r²SCAN predicts that CuIr2Te4 (space group No. 227) has a modulus of rigidity of 30 GPa and an elastic modulus of 80 GPa. r2SCAN+rVV10 predicts that Nb5Se4 (space group I4/m) has a modulus of rigidity of 56 GPa and an elastic modulus of 146 GPa. r2SCAN+U gives Fe3Ga2(PO4)4 (space group P-1) a modulus of rigidity of 49 GPa and an elastic modulus of 124 GPa. r2SCAN+rVV10 predicts that In4SnS8 (space group No. 160) has a modulus of rigidity of 23 GPa and an elastic modulus of 61 GPa. r²SCAN predicts that TaMoN (space group No. 129) has a modulus of rigidity of 183.1 GPa and an elastic modulus of 462 GPa. r²SCAN predicts that HfCu2 (space group No. 139) has a modulus of rigidity of 44 GPa and an elastic modulus of 119 GPa. r²SCAN gives Mn3Co4Si (space group R-3m) a modulus of rigidity of 126 GPa and an elastic modulus of 317 GPa. r2SCAN+rVV10 gives BeP2 (space group No. 141) a modulus of rigidity of 78 GPa and an elastic modulus of 186 GPa. r²SCAN predicts that TaBe3 (space group R-3m) has a modulus of rigidity of 151 GPa and an elastic modulus of 349 GPa. r2SCAN+rVV10 gives HfBeSi (space group P63/mmc) a modulus of rigidity of 129 GPa and an elastic modulus of 303 GPa. r2SCAN+rVV10 predicts that Li2HgSnTe4 (space group No. 121) has a modulus of rigidity of 11 GPa and an elastic modulus of 29 GPa. r²SCAN predicts that SrNiIn4 (space group Cmcm) has a modulus of rigidity of 32 GPa and an elastic modulus of 81 GPa. r²SCAN gives Sc3AlB4 (space group No. 187) a modulus of rigidity of 113 GPa and an elastic modulus of 266 GPa. r²SCAN gives Sr5Sn3 (space group No. 140) a modulus of rigidity of 21 GPa and an elastic modulus of 50 GPa. r²SCAN predicts that YZrN (space group No. 187) has a modulus of rigidity of 65 GPa and an elastic modulus of 164 GPa. r2SCAN+rVV10 gives Zn2SnGeP4 (space group No. 82) a modulus of rigidity of 49 GPa and an elastic modulus of 121 GPa. r2SCAN+rVV10 gives Sr8PdN4 (space group No. 166) a modulus of rigidity of 17 GPa and an elastic modulus of 44 GPa. r²SCAN predicts that CdGa10O16 (space group R3m) has a modulus of rigidity of 71 GPa and an elastic modulus of 188 GPa. r2SCAN+rVV10 predicts that Ag2SbTe (space group No. 187) has a modulus of rigidity of 17 GPa and an elastic modulus of 47 GPa. r²SCAN gives Mg2CoAl8 (space group No. 123) a modulus of rigidity of 55 GPa and an elastic modulus of 137 GPa. r2SCAN+rVV10 predicts that LaNb7O12 (space group No. 14) has a modulus of rigidity of 98 GPa and an elastic modulus of 251 GPa. r2SCAN+U gives PbZnVO4(OH) (space group No. 19) a modulus of rigidity of 38 GPa and an elastic modulus of 100 GPa. r²SCAN gives Li6MgAl2 (space group No. 58) a modulus of rigidity of 16 GPa and an elastic modulus of 39 GPa. r²SCAN gives Lu2(CN2)3 (space group R-3c) a modulus of rigidity of 27 GPa and an elastic modulus of 72 GPa. r²SCAN predicts that GdGa3(BO3)4 (space group No. 155) has a modulus of rigidity of 68 GPa and an elastic modulus of 182 GPa. r²SCAN gives Mg2Rh4GaGe (space group P4/mmm) a modulus of rigidity of 93 GPa and an elastic modulus of 238 GPa. r2SCAN+D4 predicts that hexagonal GaTe (space group P63/mmc) has a modulus of rigidity of 16 GPa and an elastic modulus of 39 GPa. r2SCAN+rVV10 predicts that TeSeBr (space group No. 2) has a modulus of rigidity of 8 GPa and an elastic modulus of 20 GPa. r²SCAN gives BeZnSi2As4 (space group No. 82) a modulus of rigidity of 56 GPa and an elastic modulus of 135 GPa. r²SCAN gives CaRhCu (space group No. 62) a modulus of rigidity of 28 GPa and an elastic modulus of 75 GPa. r²SCAN predicts that CdAlSbTe (space group Pmm2) has a modulus of rigidity of 21 GPa and an elastic modulus of 54 GPa. r²SCAN gives Sc2Al (space group No. 194) a modulus of rigidity of 51 GPa and an elastic modulus of 125 GPa.